{"formula": "tetragonal MgPt2In(1 0 0) surface", "sg": "I4/mmm", "case": "film thickness 4.2 Å", "xc": "HSE06", "work function Φ [eV]": 3.98}
{"formula": "PbS", "sg": "P63/mmc", "case": "(11-20) surface, 10.2 Å film", "xc": "PBEsol", "surface energy per unit area [J/m²]": 0.46}
{"formula": "wurtzite magnesium telluride", "case": "molybdenum at the magnesium position, 1 of 24 replaced", "xc": "r2SCANh", "remark": "doubtful", "calculated max. energy gap near E_F [eV]": 1.203, "experiment": "undoped MgTe (β, wurtzite, P63mc): band gap 3.49 eV (direct)"}
{"formula": "trigonal Sc2Ir3Zn(10-10) surface", "sg": "P-3m1", "case": "film thickness 11.5 Å", "xc": "r2SCAN", "electronic density of states near the Fermi level (within about 0.2 eV) [states/eV per atom]": 0.478}